DFT results

Task: estimate the DFT (r2SCAN) result for TaCr2 (P6_3/mmc).
Answer: DOS within ~0.4 eV of EF 0.843 states/eV per atom

Task: estimate the DFT (PBEsol) result for Sr3CaPtO6 (R-3c).
Answer: calculated minimum direct band gap 2.247 eV